DFT results

[r²SCAN+rVV10] pristine α-Al2O3(0001), surface Al atom (bonded to 3 O, and to N of the adsorbate; 0.5 Å above the adsorbate-free surface's top heavy atom) beside the adsorbed product of the step SiMe2(NMe2)2 → SiMe2(NMe2)* + NMe2*, surface coverage 0.73 nm⁻² (remark: the product may have lower forms): shortest bond length Al-O = 1.75 Å, longest bond length Al-O = 1.78 Å, bond length Al-N (to the adsorbate) = 1.82 Å